Computed values

Task: estimate the ωB97X-D3(BJ) result for gaseous NbOF3⁺ (doublet, cation of: trifluorooxoniobium).
Answer: zero-point energy E$_{ZP}$ 0.252 eV, lowest harmonic vibrational wavenumber 58 cm⁻¹ and maximum harmonic wavenumber ν̃_max 833 cm⁻¹

Q: What does PBE0-D3(BJ)/SMD//B3LYP-D4 with no outer waters give for the aqueous conversion of [Fe(HP2O7)(OH)(H2O)3]⁻ (octahedral, sextet, ligand bound by 2 phosphoryl O, protonated at phosphoryl O) to [Fe(H2P2O7)(OH)2(H2O)2]⁻ (octahedral, sextet, ligand bound by 2 phosphoryl O, protonated at phosphoryl O ×2) (balanced by liquid water; ligand, in any protonation state: pyrophosphate) (remark: not checked against measurements)?
A: The standard Gibbs energy difference (products − reactants) at 25 °C is 4.9 kJ mol⁻¹.